{"compound": "single interstitial In atom in a-Al2O3", "system": "charge +3, Fermi level at the gap centre, ⟨lowest-energy site⟩ averaged over the simulation cells", "method": "PBEsol on r²SCAN geometries", "remark": "not checked against measurements; a learned potential made the glass", "solution energy (against bulk In) [eV]": 2.09, "solution energy (against a free In atom) [eV]": -0.64}
{"compound": "Ti2CN", "space_group": "I41/amd", "system": "Co on C's site, an ordered alloy", "method": "DFT-r2SCAN", "remark": "not checked against measurements", "solution energy (against bulk Co and diamond) [eV]": 4.58}